* alpha-quartz silica [P3$_{2}$21], V$_{\mathrm{O}}$-P$_{\mathrm{Si}}$, overall spin moment 1 μB when the defect charge is +2, 0 μB when it is +1, metastable arrangement when it is +1: HISS (remark: such values missed their lab check) emission FWHM at 0 K for electron capture in charge state +2 0.85 eV
* monoclinic HfO2 [P21/c], vacancy of O, on the O site with 4 Hf neighbours at a mean 2.20 Å, net spin 1 μB at charge -1 and 2 μB at charge -2: DD-r²SCAN (remark: the spin is unsure; the host also self-traps holes; such values missed their lab check) PL FWHM (0 K, hole capture, initial charge -2) 0.45 eV
* cubic diamond (carbon), V$_{\mathrm{C}}$-Ge$_{\mathrm{C}}$, total spin moment of 1 μB in the -1 charge state and 0 μB in the -2 charge state: DD-r²SCAN (remark: such values missed their lab check) emission FWHM at 0 K for electron capture in charge state -1 0.18 eV, PL FWHM (0 K, hole capture, initial charge -2) 0.18 eV
* beta-silicon nitride [P6$_{3}$/m], point defect Re$_{\mathrm{Si}}$, total spin moment of 1 μB in the 0 charge state and 0 μB in the -1 charge state: DFT (r2SCAN) (remark: such values missed their lab check) emission FWHM at 0 K for electron capture in charge state 0 0.48 eV, PL FWHM (0 K, hole capture, initial charge -1) 0.48 eV
* silicon (Si), point defect V$_{\mathrm{Si}}$, total spin moment of 0 μB in the 0 charge state and 1 μB in the -1 charge state: HISS (remark: the spin is unsure; a lower electronic state was found; such values missed their lab check) emission FWHM at 0 K for electron capture in charge state 0 0.15 eV, PL FWHM (0 K, hole capture, initial charge -1) 0.11 eV
* 4H-silicon carbide, V$_{\mathrm{Si}}$-V$_{\mathrm{C}}$, cubic-like C and Si lattice sites, q = -1: m$_{tot}$ = 1 μ_B, q = -2: m$_{tot}$ = 0 μ_B, metastable geometry used for q = -2: hybrid DFT (HSE06) (remark: such values missed their lab check) PL FWHM (0 K, hole capture, initial charge -2) 0.35 eV
* indium phosphide (InP), point defect Ir$_{\mathrm{In}}$, total spin moment of 2 μB in the 0 charge state and 3 μB in the -1 charge state: hybrid DFT (HSE06) (remark: the spin is unsure; such values missed their lab check) PL FWHM (0 K, hole capture, initial charge -1) 0.13 eV
* magnesium oxide (MgO), point defect P$_{\mathrm{O}}$, total spin moment of 1 μB in the +4 charge state and 0 μB in the +3 charge state: hybrid DFT (HSE06) (remark: it has rearranged away from the named sites; one charge is never the lowest (negative U); an unsure charge correction; such values missed their lab check) emission FWHM at 0 K for electron capture in charge state +4 0.71 eV
* α-alumina, point defect Fe$_{\mathrm{Al}}$, overall spin moment 2 μB when the defect charge is +1, 3 μB when it is 0, metastable arrangement when it is 0: DFT (r2SCAN) (remark: a lower electronic state was found; such values missed their lab check) emission FWHM at 0 K for electron capture in charge state +1 0.77 eV
* β-gallium oxide, point defect V$_{\mathrm{Ga}}$, Ga sublattice position coordinated by 4 O atoms, mean separation 1.84 Å, total spin magnetization 3 μB (charge state +2), 2 μB (charge state +1): HISS (remark: the same atoms are lower as another defect; the spin is unsure; such values missed their lab check) emission FWHM at 0 K for electron capture in charge state +2 0.69 eV
* CuAu-I ordered In0.5Ga0.5As [P-4m2], technetium at the gallium position, net spin moment: 1 μB for charge +1, 0 μB for charge 0: hybrid DFT (HSE06) (remark: such values missed their lab check) emission FWHM at 0 K for electron capture in charge state +1 0.10 eV, PL FWHM (0 K, hole capture, initial charge 0) 0.09 eV
* monoclinic ZrO2 [P21/c], Te on O's site, on the O site with 4 Zr neighbours at a mean 2.21 Å, net spin 1 μB at charge +5 and 0 μB at charge +4, in a metastable form at charge +4: hybrid DFT (HSE06) (remark: it has rearranged away from the named sites; one charge is never the lowest (negative U); an unsure charge correction; such values missed their lab check) emission FWHM at 0 K for electron capture in charge state +5 0.45 eV
* zinc blende Si$_{0.5}$Ge$_{0.5}$, F$_{\mathrm{i}}$-V$_{\mathrm{Ge}}$, ordered alloy, total magnetic moment 2 μB for q = -1 and 1 μB for q = -2: DD-r²SCAN (remark: the spin is unsure; such values missed their lab check) PL FWHM (0 K, hole capture, initial charge -2) 0.09 eV
* gallium nitride (GaN), point defect Ge$_{\mathrm{N}}$, total spin moment of 2 μB in the +1 charge state and 1 μB in the 0 charge state: HISS (remark: such values missed their lab check) PL FWHM (0 K, hole capture, initial charge 0) 0.39 eV
* HfZrO4 [Pc], Mn on Hf's site, net spin 3 μB at charge 0 and 4 μB at charge -1: DD-r²SCAN (remark: such values missed their lab check) emission FWHM at 0 K for electron capture in charge state 0 0.66 eV
* gallium arsenide (GaAs), point defect P$_{\mathrm{Ga}}$, total spin moment of 0 μB in the +2 charge state and 1 μB in the +1 charge state: HISS (remark: such values missed their lab check) emission FWHM at 0 K for electron capture in charge state +2 0.15 eV, PL FWHM (0 K, hole capture, initial charge +1) 0.16 eV